When a Si atom (bonded to 2 O at 1.64 to 1.92 Å and 2 Si at 2.35 to 2.38 Å; 4.1 Å from the defect's centre; 0.9 Å into the Si from the interface) at a Si vacancy (charge 0; 0.6 Å into the Si from the interface) in a stack of SiO₂ on (001) silicon (model 3) is calculated with HSE06 ΔSCF (remark: atoms' shifts narrowly missed their lab check; one small model of the interface; includes a wider rearrangement of the stack; atoms move off their sites; the frozen core made Si's shifts 12% too large in test molecules), the core-level Si 2p binding-energy shift (relative to the mean line inside the Si without the defect) is 2.20 eV.